Calculations on a 5-layer stack of WSe2 in AbA BcB CbC BcB CbC stacking (bottom-up stacking notation, uppercase anions) with r²SCAN+rVV10 yield a fixed lattice constant (a = a_monolayer) of 3.303 Å.
With PBE0-D3(BJ)//ωB97X-D3(BJ), we obtain for the gas-phase proton-transfer reaction NbBr5 + HCl → NbBr4Cl + HBr (remark: the same calculation in ωB97M-V missed its lab check on activation energies) an enthalpy of the singlet transition state relative to the separated reactants at 298 K of 9.6 kJ/mol.
Calculations on the ligand transfer F* + NbCl5 → Cl* + NbFCl4, which hands Cl to a top Al atom (originally bonded to 3 O and 3 F) on fluorinated α-Al2O3(0001) with 15.3 F/nm² (surface unit cell of 1.37 nm²) with RPBE//r²SCAN+rVV10 (remark: not checked against measurements) yield an adsorption energy of the unreacted molecule (negative = exothermic) of 0.35 eV and a reaction energy from the separated reactants to the separated products, in the surface's lowest form found of 1.03 eV.
With r²SCAN, we obtain for an O atom (bonded to 1 In and 3 Zn at 1.95 to 2.13 Å) in amorphous In-Zn mixed oxide with a molar In-to-Zn ratio of 1:2 (no defects, quench #2) (remark: such values missed their lab check; a learned potential made the glass) an electric quadrupole coupling constant C_Q of the O-17 nucleus of 1.85 MHz and an EFG tensor asymmetry of 0.73.
With ωB97M-V/C-PCM//B3LYP-D4 with no outer waters, we obtain for aqueous complex formation ([Zn(H2O)6]^2+ + NO2^- = [Zn(NO2)(H2O)4]^+ + 2 H2O) (ligand, in any protonation state: nitrite) (remark: the same calculation in ωB97M-V/SMD missed its lab check) a decadic logarithm of the complexation constant at 25 °C of 6.3.
Calculations on Ge-doped m-ZrO2 (P21/c), 9.38 cat% Ge (stress-free, Zr29Ge3O64 SQS supercell, one configuration) with r²SCAN yield a tr(ε^S)/3 (static, relative) of 20.0, a smallest principal value of ε_r^S (static) of 17.1, an intermediate principal static dielectric constant (strain-clamped) of 20.5 and a largest principal low-frequency dielectric constant, clamped (fixed strain) of 22.5.
With PBEsol ΔSCF on HSE06 geometries, we obtain for a Ge atom (bonded to 4 Si at 2.37 to 2.40 Å; 2.2 Å into the Si0.75Ge0.25 from the interface) in a stack of SiO2/Si0.75Ge0.25(001) stack with the Si0.75Ge0.25 coherently strained to silicon (remark: atoms' shifts narrowly missed their lab check; one small model of the interface; the alloy is an ordered stand-in) a ΔBE(Ge 2p) vs. the Si0.75Ge0.25 interior mean of -0.07 eV, an initial-state contribution to the Ge 2p core-level shift relative to the mean line inside the Si0.75Ge0.25 of -0.15 eV and a screening contribution to the Ge 2p binding energy shift relative to the average in the Si0.75Ge0.25 interior of 0.08 eV.
Calculations on gaseous SiF (name: fluorosilylidyne radical) with CCSD(T)//ωB97X-D3(BJ) yield an adiabatic ionization energy (AIE) of 7.36 eV and an adiabatic electron affinity (AEA) of 0.83 eV.
With r²SCAN+rVV10, we obtain for a free-standing ZrO2 slab (parent phase: monoclinic P21/c, orientation: (111), cation layers: 5) (clean film held at +1.5% biaxial lattice strain) (remark: not checked against measurements) an eff. coordination no., cation layer 1 from the surface, avg. of both faces of 5.4, an eff. coordination no., cation layer 2 from the surface, avg. of both faces of 6.7 and an eff. coordination no., cation layer 3 from the surface, avg. of both faces of 6.7.
Calculations on the reaction SiH4(g) → SiH3* + H* (dissociative adsorption) at two neighbouring rebonded atoms at a step's foot (bare Si and bare Si) on otherwise H-terminated Si(001)-(2×1) with rebonded SB steps (surface cell area 4.73 nm²) with transition-state theory on RPBE//r²SCAN+rVV10 (remark: r2SCAN+rVV10 missed its lab check on barriers) yield a base-10 logarithm of the per-site rate (s⁻¹, per free site) of barrier crossing from the gas at 1 Torr and 400 °C of 3.0, a base-10 logarithm of the per-site rate (s⁻¹, per free site) of barrier crossing from the gas at 1 Torr and 600 °C of 3.3, a base-10 logarithm of the per-site rate (s⁻¹, per free site) of barrier crossing from the gas at 1 Torr and 800 °C of 3.5 and a base-10 logarithm of the per-site rate (s⁻¹, per free site) of barrier crossing from the gas at 1 Torr and 1000 °C of 3.7.
Calculations on a Zn atom (bonded to 4 O; 3.98 Å from the defect) at an O vacancy (charge 0; the missing O was bonded to 1 In and 3 Zn; nearest metals In at 1.7 Å, Zn at 1.8 Å, Zn at 1.9 Å, Zn at 2.3 Å and Zn at 3.4 Å) in amorphous In-Zn mixed oxide with a molar In-to-Zn ratio of 1:3 with r²SCAN (remark: such values missed their lab check; a learned potential made the glass) yield a C_Q(⁶⁷Zn) of 12.3 MHz and an EFG tensor asymmetry of 0.67.
Calculations on a neutral vacant Ti site in TiSi (space group Pnma, No. 62) (with pure titanium as the reservoir for the removed atom) with r²SCAN+rVV10 on rescaled r²SCAN geometries (remark: not checked against measurements) yield an E_f of 3.51 eV.
Calculations on the CoCl2···SiH3 pre-reaction complex for gas-phase abstraction leading to CoCl + SiH3Cl (2S+1 = 3) with r²SCAN-D4//ωB97X-D3(BJ) (remark: not checked against measurements) yield a 298 K enthalpy referenced to the isolated reactants of -156.2 kJ/mol.
Calculations on CH3CH adsorbed on Ru(10-15) with rev-vdW-DF2 yield a shortest C-Ru distance (adsorbate C, surface Ru) of 2.04 Å, a longest intra-adsorbate C-H bond length of 1.11 Å and a r(C–C) within the adsorbate of 1.52 Å.
With HSE06 ΔSCF on r²SCAN+rVV10 geometries, we obtain for a surface O atom (bonded to 2 H and Hf; donating 2 H bonds to O; 3.0 Å below the adsorbate-free surface's top heavy atom) beside intact adsorbed hexafluoroacetylacetone (enol) on amorphous HfO2 with 6.7 OH per nm² (coverage 0.84 per nm²) (remark: its lab check passed, but had no case like this; one small patch, and a learned potential made the glass; at best metastable, as a reacted form is lower; a bond of the surface opens) a binding energy E_b of the oxygen 1s level with respect to the vacuum level of the surface without adsorbates (calibrated to one measured line) of 537.36 eV and an O 1s binding energy shift relative to the substrate peak of 3.01 eV.
Calculations on gaseous Ru(allyl)(CO)⁻ (singlet, anion of: (allyl)(carbonyl)ruthenium) with B2GP-PLYP-D3(BJ)//ωB97X-D3(BJ) (remark: a ground state's spin is unsure) yield a S–T gap E_triplet − E_singlet (without ZPVE) of 0.50 eV.